{"formula": "bare TiN(100)", "case": "C atom (bonded to 3 H and N; one of 10 alike) of intact adsorbed Ta(NMe2)5, coverage 0.86 per nm²", "xc": "r²SCAN ΔSCF on r²SCAN+rVV10 geometries", "remark": "not checked against measurements; the hole is probably overscreened in this small cell", "ΔEB(C 1s) relative to C bound to 3 H and N in PDMAT vapor, vacuum-referenced by adding the adsorbate-free surface's work function [eV]": -1.76, "final-state (screening) part of the C 1s shift (relative to C bonded to 3 H and N in gaseous Ta(NMe2)5, after adding the adsorbate-free surface's work function) [eV]": -1.93}
{"formula": "gas-phase dissociation TeMeBr → TeMe + Br", "xc": "r²SCAN-D4//ωB97X-D3(BJ)", "remark": "not checked against measurements", "BDE at 0 K [eV]": 2.20}
{"formula": "amorphous HfO2 with 6.7 OH per nm², after replacing 1.7 OH per nm² by Br", "case": "reaction OH(surface) + 1/2 Br2(g) → Br(surface) + 1/2 O2(g) + 1/2 H2(g), 1.20 nm² cell", "xc": "r²SCAN+rVV10", "remark": "not checked against measurements; a rebuilt layer, which a real surface needn't reach; one patch of a glass that a learned potential made", "mean ΔE_rxn from zero up to this coverage [eV]": 1.34}
{"formula": "amorphous Ga-Zn-O with Ga:Zn = 1:5", "case": "Zn atom (neighbours O at 1.89, 1.93, 1.94 and 2.02 Å; nearest metal Ga at 2.95 Å; 3.18 Å from the defect) at an O vacancy (charge +1; the missing O was bonded to 2 Ga and 1 Zn; nearest metals Ga at 1.4 Å, Ga at 1.7 Å, Zn at 2.6 Å, Zn at 3.1 Å and Zn at 3.2 Å)", "xc": "LAK on r²SCAN geometries", "remark": "not checked against measurements; a learned potential made the glass; the structure isn't a minimum in HSE06; the isotropic part lacks core polarization; this form is never the stable one in HSE06", "⁶⁷Zn isotropic hf coupling [MHz]": -5.4, "smallest-magnitude principal value of the ⁶⁷Zn hyperfine tensor [MHz]": -5.2, "intermediate-magnitude principal value of the ⁶⁷Zn hyperfine tensor [MHz]": -5.4, "⁶⁷Zn hyperfine tensor eigenvalue of greatest magnitude [MHz]": -5.5}
{"formula": "α-BeO", "xc": "PBEsol", "interatomic separation r(O-Be) for the 3 Be atoms closest to O [Å]": 1.65, "stretching force constant between oxygen and each of its 3 nearest beryllium atoms [eV/Å²]": 5.6, "separation between oxygen and its 4th closest neighboring beryllium atom [Å]": 1.65, "bond-stretching force constant k between O and its 4th closest Be atom [eV/Å²]": 5.1}
{"formula": "aqueous cleavage of the Si-C bond of Si(OH)3-CH2Cl (a cluster model of a low-k film, as made or after a plasma) by acid hydrolysis with H3O⁺", "case": "3 further explicit waters, etchant at 1 mol/L, direct path with no adduct", "xc": "ωB97M-V/C-PCM//B3LYP-D4", "remark": "this method missed its lab check; probably too high, as the hydronium must stay beside the bond", "ΔG‡(25 °C, largest rise from reactants or any earlier minimum) [kJ/mol]": 198.5, "log10 k (Eyring, per bond, k in s⁻¹, 25 °C, 1 M etchant)": -22.0}
{"formula": "monoclinic (P21/c) HfO2 with Ca on 6.25% of the cation sites and compensating vacancies on 3.12% of the O sites", "case": "clamped to the polar phase's (001) plane at -2% biaxial strain, in its own lowest orientation, one quasi-random Hf30Ca2O62 cell", "xc": "r2SCAN", "remark": "not checked against measurements", "average clamped static dielectric constant": 16.5, "static permittivity normal to the film at fixed strain, with its long axis along the film's normal and its twofold axis in the film's plane": 14.7, "mean electronic dielectric constant": 4.46, "lowest principal static dielectric constant at constant strain": 14.3, "ε2^S (static, ε1^S ≤ ε2^S ≤ ε3^S, principal values)": 17.3, "ε_max^S (static, largest principal value)": 17.9}
{"formula": "Ta2C", "sg": "P-3m1", "case": "dissolved Si, rich limits set by the pure elements or spontaneous vacancies, ignoring other compounds", "xc": "optB86b-vdW on r²SCAN geometries", "remark": "the same calculation in r2SCAN missed its lab check", "Q (V_Ta mechanism, equilibrium, Ta-rich, from the most stable site) [eV]": 8.83, "C-rich equilibrium activation enthalpy of diffusion via V_Ta, with its most stable site as the zero of energy [eV]": 6.99}
{"formula": "Si3Ge in the P-4m2 structure with 4.17% In occupancy of the Si sublattice (1.5×10²¹ cm⁻³)", "case": "ordered alloy, periodic array of neutral dopants, site beside 2 Si and 2 Ge, at the undoped r2SCAN lattice, site symmetry mm2", "xc": "r2SCAN", "remark": "not checked against measurements; another form is close in energy, and other methods may prefer it", "change in Fermi level penetration into the valence band caused by the spin–orbit interaction (undoped host, rigid-band model, matched hole concentration) [eV]": 0.037}
{"formula": "gas-phase formation of Mo(C2H5)F4 and Zn(C2H5)F from MoF5 and Zn(C2H5)2 via ligand exchange", "xc": "ωB97X-D3(BJ)", "r(Mo–C) for the bond formed in the first product [Å]": 2.06, "Mayer bond order of the new Mo-C bond in the first product": 1.12, "Hirshfeld charge of Mo in the first product [e]": 0.94, "length of the newly formed Zn–F bond in the second product [Å]": 1.76, "Mayer bond index for the Zn-F bond formed in the second product": 0.79, "Zn Hirshfeld charge (product 2) [e]": 0.56}
{"formula": "BHBr2* on W(110)", "xc": "rev-vdW-DF2", "remark": "some starts fell apart, so it may be short-lived", "minimum bond length from adsorbed-species bromine to surface tungsten [Å]": 2.68, "minimum bond length from adsorbed-species boron to surface tungsten [Å]": 2.27, "minimum bond length from adsorbed-species hydrogen to surface tungsten [Å]": 1.95, "bromine–boron bond length in the adsorbate [Å]": 2.08, "boron–hydrogen bond length in the adsorbate [Å]": 1.29}
{"formula": "gaseous Sc(MeCp)3", "case": "10 Pa in 100 Pa of N2", "xc": "unimolecular rate theory on ωB97M(2)//PBE0-D3(BJ)", "remark": "the same calculation in ωB97M-V missed its lab check on main-group rates; faster routes may be missing", "upper-limit log10 k_tot (k_tot in s⁻¹), single-step unimolecular dissociation, all channels, 100 °C": -13.5, "upper-limit log10 k_tot (k_tot in s⁻¹), single-step unimolecular dissociation, all channels, 200 °C": -8.0, "upper-limit log10 k_tot (k_tot in s⁻¹), single-step unimolecular dissociation, all channels, 300 °C": -4.4, "upper-limit log10 k_tot (k_tot in s⁻¹), single-step unimolecular dissociation, all channels, 400 °C": -1.8, "minimum possible temperature for the overall single-step unimolecular decomposition rate to reach 0.01 s⁻¹ [°C]": 390}